First-principles data

Q: What does r2SCAN meta-GGA give for orthorhombic Sn$_{2}$CGe (Pmm2)?
A: The lowest Γ-point phonon frequency excluding acoustic modes (imaginary reported as negative) is 79.93 cm-1.

Task: estimate the PET-OMat-S (machine-learned potential) result for orthorhombic BiAlMn$_{2}$ (Pmn2$_{1}$).
Answer: G$_{VRH}$ 24.38 GPa, Hill-averaged Young's modulus 63.27 GPa, Hill-averaged Poisson ratio 0.297, longitudinal acoustic velocity (polycrystalline average) 3.204 km s⁻¹, polycrystalline transverse sound velocity 1.720 km s⁻¹ and θ$_{D}$ from the mean sound velocity 220.6 K